Formula; System; Functional; Remark; Result
low-density a-InGaZnO4 (ρ = 5.24 g/cm³); "O atom (bonded to 2 In and 1 Ga; to 1 In, 1 Ga and 1 Zn without the defect; 3.77 Å from the defect) at interstitial H (charge +1; as a hydroxyl; nearest metals In at 2.6 Å, In at 2.7 Å, Ga at 3.0 Å, Ga at 3.1 Å and Zn at 3.1 Å)"; LAK on r²SCAN geometries; "such values missed their lab check; a learned potential made the glass"; ¹⁷O quadrupole coupling C_Q (eQV_zz/h) -2.54 MHz
amorphous In-Ga-Zn oxide (In:Ga:Zn = 1:1:4); O atom (bonded to 1 In, 1 Ga and 1 Zn at 1.81 to 2.11 Å), defect-free, quenched sample 1; LAK on r²SCAN geometries; "such values missed their lab check; a learned potential made the glass"; ¹⁷O quadrupole coupling C_Q (eQV_zz/h) 3.47 MHz
amorphous mixed oxide of indium, gallium and zinc in the atomic proportions 2:3:1; "O atom (bonded to 1 In and 2 Ga; 2.64 Å from the defect) at an O vacancy holding one H (charge -1; as H on metal; the missing O was bonded to 2 In and 1 Ga; nearest metals Ga at 1.8 Å, In at 2.2 Å, In at 2.2 Å, Ga at 3.4 Å and In at 3.5 Å)"; LAK on r²SCAN geometries; "such values missed their lab check; a learned potential made the glass; it may ionize in a larger cell; metals trap two of the electrons, and in HSE06 such forms are almost never as stable as charge +1; includes a lasting rearrangement of the glass"; ¹⁷O quadrupole coupling C_Q (eQV_zz/h) 4.81 MHz
amorphous In-Zn oxide (In:Zn = 1:3); O atom (bonded to 2 In and 2 Zn at 2.01 to 2.13 Å), defect-free, quenched sample 3; r²SCAN with semicore states; "such values missed their lab check; a learned potential made the glass"; ¹⁷O quadrupole coupling C_Q (eQV_zz/h) 2.94 MHz
amorphous mixed oxide of indium, gallium and zinc in the atomic proportions 3:1:2; "O atom (bonded to 2 In and 2 Zn; to 3 In and 1 Zn without the defect; 2.55 Å from the defect) at interstitial H (charge -1; as H on metal; nearest metals In at 1.8 Å, In at 2.1 Å, Zn at 2.6 Å, Ga at 3.1 Å and In at 3.2 Å)"; r²SCAN; "such values missed their lab check; a learned potential made the glass; usually not the lowest form at this charge"; "¹⁷O quadrupole coupling C_Q (eQV_zz/h) -3.33 MHz; asymmetry ηQ of the quadrupole coupling tensor 0.47"
amorphous mixed oxide of indium, gallium and zinc in the atomic proportions 1:3:2; "O atom (bonded to 3 Ga; 2.56 Å from the defect) at interstitial H (charge -1; as H on metal; nearest metals Ga at 1.5 Å, Zn at 2.6 Å, Ga at 3.0 Å, Ga at 3.0 Å and Ga at 3.1 Å)"; HSE06 on r²SCAN geometries; "such values missed their lab check; a learned potential made the glass; usually not the lowest form at this charge"; ¹⁷O quadrupole coupling C_Q (eQV_zz/h) 5.16 MHz
amorphous mixed oxide of indium, gallium and zinc in the atomic proportions 1:1:2; "O atom (bonded to 1 In, 1 Ga and 1 Zn; 2.94 Å from the defect) at interstitial H (charge -1; as H on metal; nearest metals Zn at 1.7 Å, In at 1.9 Å, Ga at 2.9 Å, Zn at 3.4 Å and Zn at 3.5 Å)"; r²SCAN; "such values missed their lab check; a learned potential made the glass; usually not the lowest form at this charge"; "¹⁷O quadrupole coupling C_Q (eQV_zz/h) 5.33 MHz; asymmetry ηQ of the quadrupole coupling tensor 0.50"
amorphous In-Ga-Zn oxide (In:Ga:Zn = 2:1:1); "O atom (bonded to 2 In, 1 Ga and 1 Zn; to 3 In and 1 Zn without the defect; 2.68 Å from the defect) at an O vacancy holding one H (charge -1; as H on metal; the missing O was bonded to 3 In and 1 Zn; nearest metals Zn at 1.8 Å, In at 2.2 Å, In at 2.7 Å, In at 2.8 Å and In at 3.4 Å)"; HSE06 on r²SCAN geometries; "such values missed their lab check; a learned potential made the glass; it may ionize in a larger cell; metals trap two of the electrons, and in HSE06 such forms are almost never as stable as charge +1; the sign means little, as η is near 1"; ¹⁷O quadrupole coupling C_Q (eQV_zz/h) 2.10 MHz